Calculated properties

## AuRbF6 (R-3m, #166)
r²SCAN results
theoretical least direct gap: 2.83 eV
theoretical band gap with spin-orbit coupling: 2.78 eV

## Yb2BaSi3O10 (P21/m, #11)
HSE06 results
theoretical least direct gap: 4.84 eV